First-principles data

Crystal; System; Theory; Remark; Result
α-cristobalite SiO2(101) surface with 4.9 OCH3 groups per nm²; reaction Mo(CO)6 → Mo(CO)5* + CO, in-plane cell area 1.63 nm²; ωB97M-V//r2SCAN+rVV10; not checked against measurements; "adsorbed-product state energy with respect to the isolated reactants 0.40 eV; reaction energy to the fully separated products, referenced to the separated reactants 0.49 eV; energy required to desorb the gaseous product 0.08 eV"
bare TiN(100); "tricarbonyl(trimethylenemethane)ruthenium adsorbed on a full inhibitor layer of octylphosphonic acid (bound by OctPO3H2 → PC8H18O3* + ½ H2; 5.0 per nm²), 1.78 nm² cell"; rev-vdW-DF2//r2SCAN+rVV10; not checked against measurements; non-dissociative adsorption energy (negative if bound) -0.31 eV
bare W(110); "reaction HfCl4 → HfCl3* + Cl* at a full inhibitor layer of butanoic acid (bound by nPrCOOH → C4H7O* + O* + ½ H2; 4.0 per nm²), 1.48 nm² cell, gas at 10 Pa"; transition-state theory on optB88-vdW//r2SCAN+rVV10; "not checked against measurements; a lower path may exist; from a constrained structure, not a true saddle; the inhibitors move aside, over an unknown barrier; the top may be a constrained point on the way into the layer; with estimated vibrations"; Arrhenius activation energy referenced to the adsorbed state at 250 °C 0.47 eV
amorphous HfO2 surface with an OH density of 6.7 nm⁻²; "reaction O-[C6H15Si]* + Hf(NMe2)4 → O-Hf(NMe2)3* + [C6H15Si]NMe2 (Hf(NMe2)4 = tetrakis(dimethylamido)hafnium) at a full inhibitor layer of butyl(dimethylamino)dimethylsilane (bound by SiMe2(nBu)(NMe2) + H* → SiC6H15* + C2H7N; 2.5 per nm²), less one molecule per cell,, in-plane cell area 1.19 nm², pressure of the gas 10 Pa"; transition-state theory on optB88-vdW//r2SCAN+rVV10; "not checked against measurements; from a constrained structure, not a true saddle; one patch of a glass that a learned potential made; with estimated vibrations"; common logarithm of the forward reaction rate coefficient (per second, from the adsorbed state) at 250 °C -5.3